Calculated properties

Compound; System; Functional; Remark; Result
the reaction CoCp(CO)2(g) + 5 O2(g) → Co(s) + 5 CO2(g) + 2 CO(g) + 5/2 H2(g); -; RPBE//rev-vdW-DF2; this method missed its lab check, putting depositions too far uphill; "reaction energy without zero-point or thermal corrections -18.53 eV; Gibbs free energy of reaction at 200 °C and 1 bar partial pressure of each gas -20.91 eV; Gibbs free energy of reaction at 300 °C and 1 bar partial pressure of each gas -21.33 eV; Gibbs free energy of reaction at 400 °C and 1 bar partial pressure of each gas -21.75 eV"
GaN(10-10) with all outermost Ga and N atoms singly capped by F and H respectively; etch step *GaF + HF(g) → *GaF-F + H (on 1 N) (HF splitting its H-F bond), supercell cross-section 0.99 nm²; r²SCAN+rVV10; not checked against measurements; "energy change on adsorption of the intact reactant (negative if bound) -0.63 eV; E(product) − E(separated reactants) 0.17 eV"
gaseous Ru(dmbd)(CO)3; name: tricarbonyl(2,3-dimethylbutadiene)ruthenium; G0W0@ωB97X-D3(BJ)//ωB97X-D3(BJ); not checked against measurements; "vertical ionization energy from occupied level 7 (counted from the HOMO, degenerate levels as one) 12.8 eV; vertical ionization energy from occupied level 8 (counted from the HOMO, degenerate levels as one) 13.3 eV; vertical ionization energy from occupied level 9 (counted from the HOMO, degenerate levels as one) 14.0 eV; vertical ionization energy from occupied level 10 (counted from the HOMO, degenerate levels as one) 14.6 eV; vertical ionization energy from occupied level 11 (counted from the HOMO, degenerate levels as one) 15.0 eV; vertical ionization energy from occupied level 12 (counted from the HOMO, degenerate levels as one) 15.1 eV"
near-interface Ga dangling bond with three As back-bonds at Al2O3/In0.5Ga0.5As(110); 1.2 Å into the In0.5Ga0.5As from interface 1, the upper (110) face of In0.5Ga0.5As against Al2O3, total charge 0, reaction: Ga• + H2 → Ga-H + H; RPBE; "one path at one site in one model; the released atom ends up bonded, not free; not checked against measurements"; relative energy of the initial state (zero: separated neutral dangling bond and H2 gas molecule) 0.51 eV
H3O⁺-assisted cleavage of the Y–O bond by HF in water for the Y(OH)F(H2O)-OY(OH)2(H2O) cluster model of Y2O3; via initial addition of the incoming ligand to the metal, 1 M etchant as a preformed complex, 3 added explicit waters; ωB97M-V/SMD//B3LYP-D4; "this method missed its lab check; the change with temperature is unreliable; the metal has fewer neighbors than in many solids, so may react far more easily than its film; the metal may hold too few waters; ωB97M-V's barriers on metals are below measured ones; forms with a further bridge, which can be much lower, were left out"; "free energy of activation ΔG_act (80 °C, max. rise from reactants or any prior minimum) 47.4 kJ mol⁻¹; base-10 logarithm of the per-bond Eyring rate in s⁻¹ at 80 °C and a pre-associated etchant concentration of 1 mol L⁻¹ 5.8"
tetragonal PTO; substitutional niobium on the lead site, using elemental reference phases for the atomic chemical potentials; r²SCAN with HSE06 band edges; not checked against measurements; "formation energy for E_F in the middle of the band gap -2.38 eV; favored charge state for the Fermi level at the gap center 3 e"
ligand swap between SiH[N(CH3)2]3 and AlCl3 in the gas phase, forming SiCl[N(CH3)2]3 + AlHCl2; -; ωB97M-V//ωB97X-D3(BJ); -; "ratio of the Eckart tunneling-corrected to the uncorrected rate constant for the highest TS at 100 °C 1; ratio of the Eckart tunneling-corrected to the uncorrected rate constant for the highest TS at 200 °C 1; ratio of the Eckart tunneling-corrected to the uncorrected rate constant for the highest TS at 300 °C 1; ratio of the Eckart tunneling-corrected to the uncorrected rate constant for the highest TS at 400 °C 1"
6-atom Sn cluster on bare β-Si3N4(0001); unreacted with the surface; rev-vdW-DF2; "the same calculation in r2SCAN+rVV10 missed its lab check; the surface is metastable, as it has a lower form"; energy of the heaped or upright form relative to the flat-lying form 1.82 eV